When monoclinic InPbI₂Br [Cm] is calculated with PBEsol, the highest zone-centre vibration of the computed cell is 129.6 cm⁻¹.

When Ta2Nb4MoW5 [Cm] is calculated with SevenNet-l3i5 (machine-learned potential), the highest zone-centre vibration of the computed cell is 226.5 cm⁻¹ and the energy of mixing from TaNb2Mo3 and TaNb2W3 in the P2/m structure is 0.441 meV/atom.

When orthorhombic Na₄Mg₂Zn₂Sb₃As [Fmm2] is calculated with HSE06, the highest zone-centre vibration of the computed cell is 286.6 cm⁻¹.

When trigonal CsRbLiRhBr₆ [P3m1] is calculated with r²SCAN, the highest zone-centre vibration of the computed cell is 285.9 cm⁻¹ and the energy of mixing from Rb2LiRhBr6 and Cs2LiRhBr6 in the P-3m1 structure is 0.945 meV/atom.

When monoclinic Zr₂N₂O [C2/m] is calculated with r²SCAN, the highest zone-centre vibration of the computed cell is 695.1 cm⁻¹.

When triclinic FeTiF₆ [P1̄] is calculated with CHGNet 0.3.0 (machine-learned potential) (remark: not the ground state), the highest zone-centre vibration of the computed cell is 630.1 cm⁻¹.

When Na5Li3S4 [Pm] is calculated with HSE06, the highest zone-centre vibration of the computed cell is 441.2 cm⁻¹.

When AgAu [Pmma] is calculated with EAM (force field), the highest zone-centre vibration of the computed cell is 173.7 cm⁻¹ and the energy of mixing from Au and Ag in the P63/mmc structure is 1.195 meV/atom.

We ran r2SCAN+D4 on Cd2SeS [Cmmm] and found that its highest zone-centre vibration of the computed cell is 297.7 cm⁻¹ and its energy of mixing from CdS and CdSe in the P42/mnm structure is 2.384 meV/atom.

We ran PBEsol on A15 Nb₃Ir and found that its highest zone-centre vibration of the computed cell is 294.9 cm⁻¹, its Poisson's ratio (Hill average) is 0.303, its longitudinal speed of sound in a polycrystal is 5.740 km/s, its transverse speed of sound in a polycrystal is 3.051 km/s and its elastic Debye temperature is 397.3 K. As measured, it has a Debye temperature of 409 K (A15).

We ran HSE06 on MgMn2O3 [Immm] (remark: not the ground state) and found that its highest zone-centre vibration of the computed cell is 595.9 cm⁻¹ and its largest spin moment on one atom is 4.437 μB.

When tetragonal gallium arsenide (GaAs) [P4₂/mnm] is calculated with PBEsol, the highest zone-centre vibration of the computed cell is 279.5 cm⁻¹.